Computed values

crystal	symmetry	case	method	remark	calculated band gap [eV]	measured
V3S2	I4/mmm	2D sheet, 3L	HSE06+D3(BJ)	-	0.0	-
Nb2CuLiSe6	R3	-	r2SCAN	-	0.3	-
TiMg	P4/nmm	(101) surface, slab thickness = 16.4 Å	SCAN+rVV10	-	0.0	-
Co2Mo	P63/mmc	-	PBEsol+DMFT	-	0.0	-
MgBa2S2Br2	Fmmm	-	HSE06	-	3.4	-
RuSbAs	P21/c	(010) surface, slab thickness = 12.8 Å	HSE06	-	0.6	-
Zn2CdS2Te	P3m1	-	r2SCAN	-	0.7	-
GeO2	Pnma	(001) surface, slab thickness = 12.2 Å	HSE06	-	2.3	bulk GeO2 (amorphous): optical gap 5.63 eV
In2Y3La	Pmc21	(110) surface, slab thickness = 14.0 Å	HSE06	-	0.0	-
IrBaP	Cmce	(010) surface, slab thickness = 7.7 Å	r2SCAN	-	0.0	-
CrLiGe2O6	C2/c	(001) surface, slab thickness = 5.1 Å	HSE06	-	3.1	-
scheelite YLiF4	-	(101) surface, slab thickness = 9.3 Å	optB88-vdW	doubtful: the cell's symmetry or starting geometry may have kept it from a lower structure	6.5	bulk YLiF4 (I41/a): band gap 10.5 eV